GaBiSe₂ (C2/c) by BEEF-vdW (remark: doubtful: it includes the strain energy of another functional's geometry) -> formation enthalpy -0.29 eV per atom
ordered LiTa₀.₅Nb₀.₅O₃ (Imm2) by DFT (PBEsol) -> formation enthalpy -2.64 eV per atom
LuHBrI (P3̄m1), P-3m1 order with 25% unlike pairs by optPBE-vdW (remark: doubtful: it includes the strain energy of another functional's geometry) -> formation enthalpy -1.50 eV per atom
LiUFe4P4 (Cmmm) by DFT (PBEsol) -> formation enthalpy -0.80 eV per atom